{"formula": "triclinic NiZnMg₂F₈", "sg": "#2", "xc": "DFT (PBEsol)", "remark": "doubtful", "effective mass of electrons [m₀]": 7.56}
{"formula": "YVO4", "sg": "I41/amd", "case": "Cd substituting for V, 1 in 6", "xc": "HSE06 hybrid DFT", "remark": "doubtful: it includes the strain energy of another functional's geometry", "energy of substitution [eV]": 13.4}
{"formula": "orthorhombic TiAl₄GeO₁₀", "sg": "#38", "case": "substitutional Si impurity at the Al site (Si_Al) (site 2 of 2), 25% Si doping", "xc": "DFT (PBEsol)", "remark": "doubtful", "total magnetization of the cell [μ_B]": 0.144, "largest on-site spin moment [μ_B]": 0.149}
{"formula": "monoclinic ordered Hf₂.₅Zr₀.₅N₂O₃", "sg": "#8", "case": "neutral Hf vacancy defect (Vac_Hf) (site 3 of 5), supercell size: 32 atoms", "xc": "r2SCAN meta-GGA", "mean outward displacement of first-shell atoms from the defect site [angstrom]": 0.163, "largest displacement of a host atom [angstrom]": 0.372}
{"formula": "monoclinic ordered Zr₀.₂₅Ti₀.₇₅PtSi", "sg": "#6", "case": "neutral Pt vacancy defect (Vac_Pt) (site 3 of 4), supercell size: 24 atoms", "xc": "DFT (PBEsol)", "electronic density of states near the Fermi level (within about 0.4 eV) [states/eV per atom]": 0.492}
{"formula": "orthorhombic GaZnIr₂", "sg": "#65", "xc": "r2SCAN meta-GGA", "electronic density of states near the Fermi level (within about 0.4 eV) [states/eV per atom]": 0.241, "Voigt–Reuss–Hill shear modulus [GPa]": 106.8, "Young's modulus (Voigt–Reuss–Hill average) [GPa]": 279.3, "Poisson's ratio νH in the Hill approximation": 0.307, "longitudinal sound velocity vl (polycrystalline) [km s⁻¹]": 4.923, "isotropic aggregate VS [km s⁻¹]": 2.599}
{"formula": "trigonal SnVS₂Se₂", "sg": "#164", "xc": "DFT-LDA", "electronic density of states near the Fermi level (within about 0.4 eV) [states/eV per atom]": 0.391, "spin polarisation of the electronic states near the Fermi level [%]": 62.47, "largest on-site spin moment [μ_B]": 1.344}
{"formula": "rhombohedral Cd₃BeS₂Te₂", "sg": "#160", "case": "neutral interstitial H (Hᵢ), 32-site supercell, all Δμ = 0 relative to the elemental phases", "xc": "PET-OMat-S (machine-learned potential)", "energy of formation [eV]": 1.3}